Computed values

With PBE linear response, Monte Carlo, we obtain for L10 NiPd (P4/mmm) (transition: Curie) a Curie temperature from linear response of 422 K.
With PBE linear response, Monte Carlo, we obtain for MgMnNi2 (Fm-3m, No. 225) (transition: Curie) a Curie temperature from linear response of 634 K.